DFT results

When a Sb-for-Ge substitution (site 1 of 2) in Al2Ge2O7 (#11) (1 in 8) is calculated with SOGGA11-X (remark: doubtful), the calculated maximum bandgap in the neighbourhood of the Fermi energy is 3.205 eV. We ran r2SCAN meta-GGA on the (10-10) surface plane of Sr2Ni3 (#164) (7.0 Å film) and found that its work function is 2.8 eV. When Cd2Zn4S3Se3 (#8) is calculated with Stillinger-Weber (force field), the θD from elastic constants is 296.4 K. We ran r2SCAN meta-GGA on the (001) surface plane of Ta5Mo2 (#12) (21.5 Å film) and found that its surface energy is 3.1 J/m². We ran HSE06 hybrid DFT on the (100) surface of Ca2SnS4 (Pbam) (17.6 Å film) and found that its electron affinity (EA) is 4.6 eV. When a P-for-O substitution in BaCu2O2 (#141) (1 in 12) is calculated with r2SCAN0, the calculated ε(lowest unoccupied) − ε(highest occupied) is 1.840 eV, the total spin moment ms of the cell is 1 μ_B and the largest local spin magnetic moment μ_spin is 0.280 μ_B. We ran HSE06 hybrid DFT on Fe2Co3Pt4 (C2/m) and found that its formation energy per atom is -0.5 eV/atom. We ran r2SCAN+SOC on the (110) surface of LaRhP (I41md) (7.2 Å film) and found that its surface energy is 1.2 J/m². When a 2D sheet of InGa5Te4S2 (#8) (3 layers) is calculated with r2SCAN+D3(BJ) (remark: doubtful), the cleaving energy is 0.3 J/m². We ran HISS+SOC on Cs3AlGa2Bi3H3 (R3) (remark: doubtful: the reference from which the result counts may be unsound) and found that its energy of mixing ΔE_mix (reference states: CsGaBiH and CsAlBiH, both in space group P3m1) is 3.080 meV/atom. We ran GAM on the (100) surface plane of Ti2Ni2Sn (#136) (6.7 Å film) and found that its work function is 3.8 eV. We ran r2SCAN meta-GGA on Y3MnAl3Si2 (#189) (remark: not the ground state; doubtful) and found that its atomic volume is 19 Å³ per atom. We ran DFT-LDA on a Cd-for-Sc substitution (site 2 of 2) in ScInGaN3 (#156) (1 in 6) (remark: doubtful: it includes the strain energy of another functional's geometry) and found that its substitution energy E_sub is 6.1 eV. We ran HISS on a film with its surfaces parallel to the (010) planes of IrAsTe (about 12 Å thick) and found that its electron affinity (EA) is 4.2 eV. We ran N12 on Zr6GaBi2 (#189) and found that its near-Fermi-level density of states (DOS, window half-width ≈ 0.4 eV) is 0.525 states/eV per atom. We ran HSE06+D3(BJ) on Zr3Te2 (#139) and found that its near-Fermi-level density of states (DOS, window half-width ≈ 0.4 eV) is 0.413 states/eV per atom. We ran HISS on FeCuSb2Te2 (Pmc21) (remark: not the ground state) and found that its largest local spin magnetic moment μ_spin is 2.892 μ_B and its energy of mixing ΔE_mix (reference states: CuSbTe and FeSbTe, both in space group Pnma) is -2.622 meV/atom. When TiNiCuAl (#216) is calculated with EAM (force field), the elastic stiffness coefficient c11 is 91.85 GPa, the elastic stiffness coefficient c12 is 95.48 GPa and the elastic stiffness coefficient c44 is 64.12 GPa. When Ta3TiV4Si4 (I4mm) is calculated with r2SCAN meta-GGA, the near-Fermi-level density of states (DOS, window half-width ≈ 0.4 eV) is 0.486 states/eV per atom. We ran r2SCAN meta-GGA on Cu2C2N2SeS (#6) and found that its electron band mass is 1.73 m_0. When VPd2NiGe2 (#11) is calculated with r2SCAN meta-GGA, the atomic volume is 14 Å³ per atom. When As substituting for S in CsYbS2 (R-3m) (1 in 14) is calculated with PBE0 (remark: doubtful; 4f levels left out), the calculated maximum bandgap in the neighbourhood of the Fermi energy is 1.603 eV. We ran r2SCAN meta-GGA on Pd3Zn2O8 (#12) (remark: doubtful) and found that its formation energy per atom is -0.9 eV/atom. When the (100) surface of BaPd2Sb2 (P4/nmm) (7.1 Å film) is calculated with r2SCAN+SOC, the calculated energy gap is 0.0 eV. We ran rev-vdW-DF2 on the (100) surface plane of Ca2Pd2Cu (#71) (8.5 Å film) (remark: doubtful: it includes the strain energy of another functional's geometry) and found that its surface energy is 1.1 J/m². When Hf substituting for Ti in ZrTiMoIr (F-43m) (1 in 8) is calculated with HSE06 hybrid DFT, the substitution energy E_sub is 0.1 eV. We ran r2SCAN+D3(BJ) on a neutral Ti monovacancy in ScZrTi2P2 (#107) (30-atom cell, from the pure elements) and found that its E_f is 1.4 eV. When P substituting for Te in Cu3NiTe4 (P-43m) (1 in 16) is calculated with HSE06 hybrid DFT (remark: doubtful: the cells may differ in a second way, such as a distortion that only some of them made, so their differences needn't come from the stated change), the substitution energy E_sub is 0.1 eV. When the (001) surface plane of Y3Cu4Si2 (#12) (15.3 Å film) is calculated with HSE06 hybrid DFT (remark: doubtful: the cells may differ in a second way, such as a distortion that only some of them made, so their differences needn't come from the stated change), the work function is 3.0 eV. We ran GGA-PBEsol on Ir4CoAl5 (#123) and found that its near-Fermi-level density of states (DOS, window half-width ≈ 0.2 eV) is 0.229 states/eV per atom, its spin polarization near the Fermi level is 2.98 % and its largest local spin magnetic moment μ_spin is 0.366 μ_B. We ran HSE06+D3(BJ) on a Br-for-Te substitution (site 3 of 6) in BiInSb2Te6 (#8) (1 in 18) (remark: doubtful: it includes the strain energy of another functional's geometry) and found that its substitution energy E_sub is -0.3 eV. When a neutral Hf-on-Zr antisite in HfZrAu2 (P4mm) (32-atom cell, from the pure elements) is calculated with MACE-MPA-0 (machine-learned potential), the E_f is -0.1 eV.